crystal	symmetry	system	experiment	functional	remark	γ_surf [J/m²]
Ir2ZnB2 (iridium zinc boride)	I4/mmm, tetragonal	(101)-oriented surface, 11.6 Å thick film	-	vdW-DF	doubtful: it includes the strain energy of another functional's geometry	2.1
CaF2-type CoSi2(111) slab	-	6.1 Å thick film	-	PBEsol	-	1.6
cubic SrF2(111) slab	Fm-3m, cubic	10.2 Å thick film	surface energy = 0.356 J/m² (single crystal, (111) face, cleavage)	r2SCAN	-	0.4
Ge3SSeTe(11-20) slab	P3m1, trigonal	7.9 Å thick film	-	MACE-MPA-0 (machine-learned potential)	-	0.1
GaAl2Bi3	Imm2	(010) surface, 13.5 Å film	-	SevenNet-l3i5 (machine-learned potential)	-	0.3
TaNbP2 (tantalum niobium phosphide)	Imm2, orthorhombic	(010)-oriented surface, 8.4 Å thick film	-	PBE	-	2.7
Ge2Sb2Te5	Cm	(010) surface, 12.0 Å film	-	vdW-DF-cx	doubtful: it includes the strain energy of another functional's geometry	0.4
CoPt2Ni intermetallic	Pmmm, orthorhombic	(110)-oriented surface, 8.7 Å thick film	-	MACE-MPA-0 (machine-learned potential)	-	1.8
CaCo2As2 (calcium cobalt arsenide)	I4/mmm, tetragonal	(101)-oriented surface, 11.0 Å thick film	-	PET-OMat-S (machine-learned potential)	-	0.9
orthorhombic AgAlO2(010) slab	-	3.4 Å thick film	-	PBE	doubtful: it includes the strain energy of another functional's geometry	1.2
HfZr3O8 (hafnium zirconium oxide)	Immm, orthorhombic	(010)-oriented surface, 10.4 Å thick film	-	PET-OMAD-S (machine-learned potential)	-	1.2
AuAg intermetallic	P-6m2, hexagonal	(11-20)-oriented surface, 8.7 Å thick film	-	PBEsol+D3(BJ)	doubtful: it includes the strain energy of another functional's geometry	1.9
Re2SiGe	P21	(100) surface, 4.9 Å film	-	PET-OMat-S (machine-learned potential)	-	1.5
Ti2CO(11-20) slab	R-3m, rhombohedral	7.5 Å thick film	-	LDA	-	3.2
delafossite PdCoO2(11-20) slab	R-3m, rhombohedral	4.3 Å thick film	-	PBEsol	doubtful: it includes the strain energy of another functional's geometry	1.8
GaAl4P5 (gallium aluminum phosphide)	I-4, tetragonal	(100)-oriented surface, 8.6 Å thick film	-	PBE	doubtful: it includes the strain energy of another functional's geometry	1.5
Ti(110) slab	Fm-3m, cubic	17.2 Å thick film	Ti (P63/mmc): mean surface energy = 1.7 J/m²	PBE	doubtful: it includes the strain energy of another functional's geometry	2.1
TiNb2CN2	I4mm	(110) surface, 6.6 Å film	-	PBE	-	1.3
Hg5SeTe4(010) slab	Cm, monoclinic	4.6 Å thick film	-	PBEsol	-	0.1
SrCuSb (strontium copper antimonide)	P63/mmc, hexagonal	(11-20)-oriented surface, 4.5 Å thick film	-	r2SCAN	doubtful: it includes the strain energy of another functional's geometry	0.8
YLuO3 (yttrium lutetium oxide)	P-3m1, trigonal	(11-20)-oriented surface, 5.4 Å thick film	-	PBE	-	1.5
YNbO4 (yttrium niobium oxide)	P2/c, monoclinic	(001)-oriented surface, 7.9 Å thick film	-	PBEsol	-	1.0
AuNiPdSn intermetallic	P3m1, trigonal	(11-20)-oriented surface, 6.0 Å thick film	-	PBEsol	-	1.1
Pb2SSe(110) slab	P4/mmm, tetragonal	12.2 Å thick film	-	r2SCAN	doubtful: it includes the strain energy of another functional's geometry	0.2